Within DFT (PBEsol), a two-dimensional crystal of BSb is found to have a lattice parameter along the a axis of 3.712 angstrom and a distance between the outermost atomic planes of 0.000 angstrom.
A neutral vacancy on the Zr sublattice (site 1 of 3) in monoclinic Hf2Zr3CN4 [Cm, monoclinic] (30-atom host supercell) was studied in LAK, where its DOS near EF (about ±0.4 eV) equals 0.246 states/eV per atom.
monoclinic BiSbSeTe2 [Cm, monoclinic] was studied in HSE06@PBE, where its calculated Eg (direct) equals 0.237 eV.
Within rVV10, Mo2SeTe3 [P3m1] is found to have a lattice parameter along the a axis of 3.537 angstrom and a lattice constant c of 27.89 angstrom.
trigonal SnSi2CGe2 [P3m1, trigonal] was studied in hybrid DFT (HSE06), where its calculated energy gap between occupied and unoccupied states equals 0.134 eV.
rhombohedral MgCd2Zn3O6 [R3, rhombohedral] was studied in PW91 (remark: doubtful: it includes the strain energy of another functional's geometry), where its formation energy referenced to the P3m1 phases of MgZnO2 and CdZnO2 equals -3.315 meV per atom.
A sheet of TbLaTe6 [Amm2] (2 layers) was studied in PBE+D3(BJ) (remark: not the ground state; doubtful), where its work function equals 4.81 eV.
A slab cut parallel to the (001) plane of Au2Al (approximately 9 Å thick, with Ga on the outermost Au sites) was studied in DFT (PBEsol), where its DOS near EF (about ±0.2 eV) equals 0.330 states/eV per atom.